When SrCaHfZrO6 in I-4 is calculated with PBE0@PBE, the calculated Eg is 6.52 eV.
We ran LDA on the zinc-blende SnGe(110) surface (11.0 Å thick hydrogen-passivated film) and found that its calculated Eg is 0.20 eV.